compound	space group	system	functional	remark	result
CaPdAs2	P21/m	-	r2SCAN meta-GGA	-	a-axis lattice constant 4.262 Å; unit-cell edge length b 4.683 Å; c 8.614 Å
Ag2Bi2O2SSe	P4mm	Pb substituting for Bi (site 2 of 2), 1 in 8	rVV10	-	ΔE_sub 0.30 eV
cubic Rb2MgMnF6	Fm-3m, cubic	indium incorporated on the magnesium sublattice (InMg), 1/4 substitution	mBEEF	-	total magnetization of the cell 19 Bohr magnetons; maximum local spin moment 4.655 Bohr magnetons
tetragonal V2MoAu	P4/mmm, tetragonal	(110) surface, t_film = 8.8 Å	HSE06 hybrid DFT	-	electronic DOS in a window of about ±0.2 eV centered on the Fermi energy 0.696 states/eV per atom
ordered W0.5Mo0.5SeTe	-	atomically thin sheet	DFT (PBEsol)	-	ionisation energy 4.96 eV
monoclinic ordered Cs1.5Rb0.5CdPb	Pm, monoclinic	-	DFT (PBEsol)	doubtful: the gap is so narrow that the bands may be inverted	hole effective mass (harmonic mean over directions) 0.870 m₀
orthorhombic Ni5Ge	Cmme, orthorhombic	(110) surface, t_film = 4.0 Å	r2SCAN meta-GGA	-	surface energy 1.80 J/m2
tetragonal ZrRhPdAl	I-4m2, tetragonal	-	optB86b-vdW	-	electronic DOS in a window of about ±0.2 eV centered on the Fermi energy 0.456 states/eV per atom; average v_F 2.432 10⁵ m/s
rhombohedral InCrO3	R-3, rhombohedral	neutral hydrogen at an interstitial site (H(i)), relative to the pure elements, supercell of 40 atoms	r2SCAN meta-GGA	-	formation energy E_f 1.89 eV
rhombohedral Ti4CrCN4	R-3m, rhombohedral	neutral hydrogen at an interstitial site (H(i)), 40-atom supercell	r2SCAN meta-GGA	-	electronic DOS in a window of about ±0.4 eV centered on the Fermi energy 0.353 states/eV per atom; spin polarization near the Fermi level -9.31 %; total magnetization of the cell 8.572 Bohr magnetons; maximum local spin moment 2.360 Bohr magnetons
Sr3Pt4Zn4	C2/m	In substituting for Zn (4-fold site), 1 in 12	r2SCAN+SOC	-	electronic DOS in a window of about ±0.4 eV centered on the Fermi energy 0.367 states/eV per atom
Ag3AsS4	Pmn21	V substituting for Ag (site 2 of 2), 1 in 12	DFT (PBEsol)	-	ΔE_sub -1.61 eV
monoclinic Nb3WV2C6	Pm, monoclinic	neutral niobium-site vacancy (v(Nb)) (site 1 of 3), relative to the pure elements, supercell of 24 atoms	DFT (PBEsol)	-	formation energy E_f 4.71 eV
monoclinic Cu2ZrTe3	C2/m, monoclinic	(001) surface, t_film = 7.1 Å	DFT (PBEsol)	-	workfunction 4.16 eV
hexagonal Ni3Sn	P63/mmc, hexagonal	silver incorporated on the tin sublattice (AgSn), 1/6 substitution	HSE06 hybrid DFT	doubtful: it includes the strain energy of another functional's geometry	ΔE_sub 2.24 eV
cubic Ba2LaFeO6	Fm-3m, cubic	neutral oxygen-site vacancy (VO), 30-atom supercell	r2SCAN meta-GGA	not the ground state	avg. 1NN radial relaxation around the defect (+ outward, − inward) 0.102 Å; maximum host-atom displacement 0.350 Å